Benchmark for LuCo3 (R-3m)

Lattice constant c
- calculated, MS2: 23.83 Å
- calculated, GGA-PBEsol: 23.74 Å
- calculated, B3LYP: 23.82 Å
- calculated, GGA-PBE: 24.05 Å
- calculated, PBE0: 23.8 Å
- calculated, r²SCAN+D3: 23.5 Å
- calculated, r²SCAN0: 23.97 Å
- calculated, r²SCAN: 23.59 Å
- calculated, HSE: 23.69 Å
- calculated, LAK: 24.03 Å
- calculated, revPBE: 24.2 Å
- calculated, r²SCANh: 23.49 Å
- calculated, vdW-DF3-opt2: 23.89 Å
- calculated, LDA: 23.27 Å
- measured: 24.101 Å (PuNi3 type, X-ray diffraction)

Lattice constant a
- calculated, revPBE: 4.974 Å
- calculated, LDA: 4.745 Å
- calculated, PBE+D3: 4.872 Å
- calculated, HSE: 5.136 Å
- calculated, GGA-PBEsol: 4.842 Å
- calculated, r²SCAN+rVV10: 4.944 Å
- calculated, HSEsol: 5.038 Å
- calculated, BLYP: 4.991 Å
- calculated, optB86b-vdW: 4.876 Å
- calculated, PBE0: 5.122 Å
- calculated, r²SCAN+D4: 4.952 Å
- calculated, LAK: 5.13 Å
- calculated, GGA-PBE: 4.931 Å
- calculated, r²SCAN: 4.978 Å
- measured: 4.955 Å (PuNi3 type, X-ray diffraction)